Simulation summary

crystal	space group	functional	computed band gap [eV]
monoclinic Y$_2$GaSi$_2$	C2/m, monoclinic	DFT (r2SCAN)	0.0
monoclinic Cd(NH$_3$)$_2$Br$_2$	C2/m, monoclinic	hybrid DFT (HSE06)	4.6